DFT results

PBEsol+DMFT predicts that Pt$_{2}$PdCu$_{3}$ (space group P4/mmm) has a largest lasting moment of a d shell in the paramagnet of 0.017 μB, a largest instantaneous moment of a d shell of 0.558 μB and a mass enhancement of the quasiparticles of 1.002. PBEsol+DMFT predicts that molybdenum (Mo) (-0.8% (111) biaxial strain) has a largest lasting moment of a d shell in the paramagnet of 0.008 μB, a largest instantaneous moment of a d shell of 1.747 μB and a mass enhancement of the quasiparticles of 1.100. PBEsol+DMFT gives Mn$_{2}$FePt$_{9}$ (space group P$\bar{3}$m1) a largest lasting moment of a d shell in the paramagnet of 3.953 μB and a largest instantaneous moment of a d shell of 4.061 μB. PBEsol+DMFT predicts that Fe$_{3}$Ge (space group Pm$\bar{3}$m) (-1% strain applied along the [111] axis) has a largest lasting moment of a d shell in the paramagnet of 1.732 μB, a largest instantaneous moment of a d shell of 2.298 μB and a mass enhancement of the quasiparticles of 4.628. PBEsol+DMFT predicts that L12 Ni$_{3}$Co (space group Pm$\bar{3}$m) has a largest lasting moment of a d shell in the paramagnet of 1.416 μB, a largest instantaneous moment of a d shell of 1.795 μB and a mass enhancement of the quasiparticles of 3.175. PBEsol+DMFT gives MnZn$_{2}$CoSe$_{4}$ (space group P$\bar{4}$2m) a largest lasting moment of a d shell in the paramagnet of 4.688 μB and a largest instantaneous moment of a d shell of 4.720 μB. PBEsol+DMFT predicts that Ta$_{2}$CrMn$_{2}$Re (space group C2/m) has a largest lasting moment of a d shell in the paramagnet of 1.044 μB, a largest instantaneous moment of a d shell of 2.246 μB and a mass enhancement of the quasiparticles of 1.687. PBEsol+DMFT gives NbZrGe$_{2}$As$_{2}$ (space group P4mm) a largest lasting moment of a d shell in the paramagnet of 0.075 μB, a largest instantaneous moment of a d shell of 1.713 μB and a mass enhancement of the quasiparticles of 1.028. PBEsol+DMFT predicts that TaFePtPd (space group I-4m2) (+2% biaxial strain in the (001) plane) has a largest lasting moment of a d shell in the paramagnet of 1.895 μB, a largest instantaneous moment of a d shell of 2.369 μB and a mass enhancement of the quasiparticles of 3.479. PBEsol+DMFT predicts that Ca$_{2}$NiPtGa (space group Cm) has a largest lasting moment of a d shell in the paramagnet of 0.037 μB, a largest instantaneous moment of a d shell of 0.931 μB and a mass enhancement of the quasiparticles of 1.087. PBEsol+DMFT predicts that Ru$_{4}$Cu$_{3}$NiP$_{4}$ (space group P$\bar{4}$3m) (in the Ru$_{4}$NiPd$_{3}$P$_{4}$ lattice) has a largest lasting moment of a d shell in the paramagnet of 0.068 μB, a largest instantaneous moment of a d shell of 1.480 μB and a mass enhancement of the quasiparticles of 1.138. PBEsol+DMFT predicts that Fe$_{2}$AuC (space group C2/m) has a largest lasting moment of a d shell in the paramagnet of 1.284 μB, a largest instantaneous moment of a d shell of 2.079 μB and a mass enhancement of the quasiparticles of 3.201. PBEsol+DMFT predicts that zinc-blende manganese mononitride has a largest lasting moment of a d shell in the paramagnet of 1.372 μB, a largest instantaneous moment of a d shell of 2.362 μB and a mass enhancement of the quasiparticles of 3.025. PBEsol+DMFT gives Ti8ZnPt3 (space group C2/m) a largest lasting moment of a d shell in the paramagnet of 0.124 μB, a largest instantaneous moment of a d shell of 1.649 μB and a mass enhancement of the quasiparticles of 1.139. PBEsol+DMFT gives Ti$_{2}$Pt (space group C2/m) a largest lasting moment of a d shell in the paramagnet of 0.085 μB, a largest instantaneous moment of a d shell of 1.631 μB and a mass enhancement of the quasiparticles of 1.138. PBEsol+DMFT predicts that nickel oxide (NiO) (space group R$\bar{3}$m) (-1.5% strain applied along the [11$\bar{2}$0] axis) has a largest lasting moment of a d shell in the paramagnet of 1.877 μB and a largest instantaneous moment of a d shell of 1.907 μB. PBEsol+DMFT gives TiGe (space group Pnma) (in the ZrGe lattice) a largest lasting moment of a d shell in the paramagnet of 0.115 μB, a largest instantaneous moment of a d shell of 1.657 μB and a mass enhancement of the quasiparticles of 1.212. PBEsol+DMFT predicts that TiIr$_{2}$ (space group Cmmm) has a largest lasting moment of a d shell in the paramagnet of 0.076 μB, a largest instantaneous moment of a d shell of 1.566 μB and a mass enhancement of the quasiparticles of 1.032. PBEsol+DMFT gives chromium monogermanide (CrGe) (space group P2$_{1}$3) a largest lasting moment of a d shell in the paramagnet of 1.291 μB, a largest instantaneous moment of a d shell of 2.400 μB and a mass enhancement of the quasiparticles of 2.586. PBEsol+DMFT predicts that HfNb$_{2}$C$_{3}$ (space group P$\bar{3}$m1) has a largest lasting moment of a d shell in the paramagnet of 0.074 μB, a largest instantaneous moment of a d shell of 1.651 μB and a mass enhancement of the quasiparticles of 1.039. PBEsol+DMFT gives D022 VPd$_{3}$ (space group I4/mmm) (+1% (001) biaxial strain) a largest lasting moment of a d shell in the paramagnet of 1.145 μB, a largest instantaneous moment of a d shell of 2.242 μB and a mass enhancement of the quasiparticles of 1.874. PBEsol+DMFT gives TiSnSe$_{4}$ (space group C2/m) a largest lasting moment of a d shell in the paramagnet of 0.048 μB, a largest instantaneous moment of a d shell of 1.453 μB and a mass enhancement of the quasiparticles of 1.021. PBEsol+DMFT gives SrPdCl$_{6}$ (space group R$\bar{3}$m) a largest lasting moment of a d shell in the paramagnet of 0.026 μB and a largest instantaneous moment of a d shell of 1.065 μB. PBEsol+DMFT gives KRuSe2 (space group R3m) a largest lasting moment of a d shell in the paramagnet of 0.430 μB, a largest instantaneous moment of a d shell of 1.490 μB and a mass enhancement of the quasiparticles of 1.447. PBEsol+DMFT predicts that VTa$_{3}$CN$_{3}$ (space group P3m1) has a largest lasting moment of a d shell in the paramagnet of 0.214 μB, a largest instantaneous moment of a d shell of 1.719 μB and a mass enhancement of the quasiparticles of 1.132. PBEsol+DMFT gives PdCuO$_{2}$ (space group C2/m) (in the PdAgO$_{2}$ lattice) a largest lasting moment of a d shell in the paramagnet of 0.130 μB, a largest instantaneous moment of a d shell of 1.158 μB and a mass enhancement of the quasiparticles of 1.069. PBEsol+DMFT gives ordered W$_{0.25}$Mo$_{0.75}$C (space group P$\bar{6}$m2) a largest lasting moment of a d shell in the paramagnet of 0.064 μB, a largest instantaneous moment of a d shell of 1.702 μB and a mass enhancement of the quasiparticles of 1.045. PBEsol+DMFT predicts that TiMoPtAl3 (space group Amm2) has a largest lasting moment of a d shell in the paramagnet of 0.114 μB, a largest instantaneous moment of a d shell of 1.715 μB and a mass enhancement of the quasiparticles of 1.108. PBEsol+DMFT predicts that Sr$_{2}$LuFeO$_{6}$ (space group Fm$\bar{3}$m) (remark: not the ground state) has a largest lasting moment of a d shell in the paramagnet of 2.872 μB and a largest instantaneous moment of a d shell of 3.134 μB. PBEsol+DMFT predicts that NbCo$_{2}$ (space group Immm) has a largest lasting moment of a d shell in the paramagnet of 0.435 μB, a largest instantaneous moment of a d shell of 1.730 μB and a mass enhancement of the quasiparticles of 1.707. PBEsol+DMFT gives Cr3Si (space group Fm-3m) (+1.6% uniaxial strain along [001]) a largest lasting moment of a d shell in the paramagnet of 0.652 μB, a largest instantaneous moment of a d shell of 2.118 μB and a mass enhancement of the quasiparticles of 1.648. PBEsol+DMFT gives W$_{2}$Co (space group Fmmm) a largest lasting moment of a d shell in the paramagnet of 0.178 μB, a largest instantaneous moment of a d shell of 1.458 μB and a mass enhancement of the quasiparticles of 1.254.